First-principles data

| Compound | Symmetry | Case | Functional | Remark | Formation enthalpy [eV] |
|---|---|---|---|---|---|
| rhombohedral strontium hafnate (SrHfO3) | R-3, No. 148 | neutral Sr monovacancy (V(Sr)), 30-atom supercell, referenced to the pure elements | MACE-MPA-0+D3(BJ) (machine-learned potential) | - | 7.4 |
| tetragonal Ti3MoRuCo | P4mm, No. 99 | neutral Co-on-Ru antisite (Co(Ru)), 24-atom supercell, referenced to the pure elements | r2SCAN+rVV10 | - | 1.1 |
| orthorhombic indium tantalate (InTaO4) | Pnc2, No. 30 | neutral O interstitial (O(i)), 24-atom supercell, referenced to the pure elements | PBEsol | - | 1.8 |
| tetragonal CaCo2SiP | I4mm, No. 107 | neutral Co-on-Si antisite (Co(Si)), 25-atom supercell, referenced to the pure elements | HSE06 | doubtful: it includes the strain energy of another functional's geometry | 3.4 |
| monoclinic Ba4GeTeI2 | P2/m, No. 10 | neutral Ge-on-Te antisite (Ge(Te)), 32-atom supercell, referenced to the pure elements | HSE06 | doubtful: it includes the strain energy of another functional's geometry | 3.6 |
| cubic LiCu3TiTe4 | P-43m, No. 215 | neutral Cu monovacancy (V(Cu)), 36-atom supercell, referenced to the pure elements | PET-MAD-S 1.6 (machine-learned potential) | - | 0.5 |
| SnGe6Se3Te4 | Cm | neutral Te vacancy (site 1 of 4), 42-atom cell, from the pure elements | rVV10 | - | 2.3 |
| Y4ZnN3 | P63/mmc | neutral H interstitial, 48-atom cell, from the pure elements | vdW-DF3-opt2 | doubtful: it includes the strain energy of another functional's geometry | -0.4 |
| monoclinic LaAg2O4 | C2/c, No. 15 | neutral O monovacancy (V(O)), 28-atom supercell, referenced to the pure elements | r2SCAN | doubtful: it includes the strain energy of another functional's geometry | 1.0 |
| tetragonal TiNb2Cu | P4mm, No. 99 | neutral H at an interstitial site (H(i)), 32-atom supercell, referenced to the pure elements | r2SCAN+SOC | doubtful: it includes the strain energy of another functional's geometry | -0.5 |
| tetragonal NbMo11Al4 | I-42m, No. 121 | neutral Mo monovacancy (V(Mo)) (site 3 of 3), 32-atom supercell, referenced to the pure elements | PBEsol | - | 3.8 |
| monoclinic MnAt2 | C2/m, No. 12 | neutral At monovacancy (V(At)), supercell of 36 atoms, under manganese-rich conditions | rVV10 | - | 1.8 |
| tetragonal W2IrCo | P4/mmm, No. 123 | neutral Ir-on-Co antisite (Ir(Co)), 32-atom supercell, referenced to the pure elements | HSE06 | doubtful: it includes the strain energy of another functional's geometry | -1.5 |
| orthorhombic In4NP3 | Pmm2, No. 25 | neutral P-on-N antisite (P(N)), 32-atom supercell, referenced to the pure elements | PET-OMat-S (machine-learned potential) | - | -1.0 |
| tetragonal W4Mo | I4/m, No. 87 | neutral W monovacancy (V(W)), supercell of 25 atoms, under tungsten-rich conditions | r2SCAN | doubtful | 3.6 |
| rhombohedral Pt4CuAl7 | R3m, No. 160 | neutral O at an interstitial site (O(i)), 48-atom supercell, referenced to the pure elements | r2SCAN | - | -1.7 |
| rhombohedral ZrNb5N6 | R32, No. 155 | neutral Zr monovacancy (V(Zr)), 48-atom supercell, referenced to the pure elements | r2SCAN | - | 3.2 |
| monoclinic Sn2Ge3C | Cm, No. 8 | neutral C interstitial (C(i)), 30-atom supercell, referenced to the pure elements | AM05 | doubtful: it includes the strain energy of another functional's geometry | 1.4 |
| UPdIn | P31m | neutral In-on-Pd antisite (next to 6 In and 3 U), 27-atom cell, from the pure elements | PBEsol | - | 1.9 |
| orthorhombic Hf2Ga2Al | Fdd2, No. 43 | neutral N at an interstitial site (N(i)), 30-atom supercell, referenced to the pure elements | PBEsol | - | -0.8 |
| monoclinic Ag6Sn5 | C2/m, No. 12 | neutral Ag monovacancy (V(Ag)) (12-fold site), supercell of 33 atoms, under silver-rich conditions | r2SCAN+SOC | doubtful: it includes the strain energy of another functional's geometry | 0.5 |
| tetragonal Ca2Cu3ZnGa4 | P-4m2, No. 115 | neutral Zn-on-Ga antisite (Zn(Ga)) (site 1 of 3), 30-atom supercell, referenced to the pure elements | BEEF-vdW | doubtful: it includes the strain energy of another functional's geometry | 0.3 |
| orthorhombic Ag14GaSn | Amm2, No. 38 | neutral Ag monovacancy (V(Ag)) (site 7 of 7), 32-atom supercell, referenced to the pure elements | r2SCAN | - | 0.7 |
| VW2B2 | P4/mbm | neutral H interstitial, 30-atom cell, from the pure elements | r2SCAN | - | 0.9 |
| Cs2ZrO3 | Cmcm | neutral Cs vacancy, 36-atom cell, from the pure elements | r2SCAN | doubtful: it includes the strain energy of another functional's geometry | 3.8 |
| Nb2Rh2InSb | I-42d | neutral Nb vacancy, 24-atom cell, from the pure elements | SOGGA | doubtful: it includes the strain energy of another functional's geometry | 3.5 |
| tetragonal MgScIr4Ga2 | P4/mmm, No. 123 | neutral Ga-on-Mg antisite (Ga(Mg)), 32-atom supercell, referenced to the pure elements | LDA | doubtful: it includes the strain energy of another functional's geometry | -0.3 |
| Rh3Zn | I4/mmm | neutral O interstitial, 32-atom cell, Zn-rich | HSE06 | doubtful: it includes the strain energy of another functional's geometry | 1.6 |
| tetragonal ScIrAu2 | P4/mmm, No. 123 | neutral Au monovacancy (V(Au)), 32-atom supercell, referenced to the pure elements | PBEsol | - | 1.7 |
| tetragonal Nb2PtSi2 | P4/mbm, No. 127 | neutral Nb monovacancy (V(Nb)), 30-atom supercell, referenced to the pure elements | PBEsol | - | 1.6 |
| cubic MoFe4Pt | F-43m, No. 216 | neutral Mo monovacancy (V(Mo)), 24-atom supercell, referenced to the pure elements | r2SCAN | doubtful | 2.4 |
| tetragonal Cs3CdCl5 | I4/mcm, No. 140 | neutral Cd monovacancy (V(Cd)), 36-atom supercell, referenced to the pure elements | PBEsol | - | 4.7 |